crystal	symmetry	method	magnetization M [μ_B/atom]
C4ErZr	No. 47	r²SCAN	0.46